DFT results

[SOGGA] Rb3KGa4H4 (Pm): energy of mixing from KGaH and RbGaH in the R-3m structure = 0.925 meV/atom